orthorhombic Ba2SI2 in Ibam, -3% strain applied along the [010] axis | DFT-PBE | distance from barium to the furthest atom in its first coordination sphere 2.996 Å | mean transverse strain ε_trans 1.388 %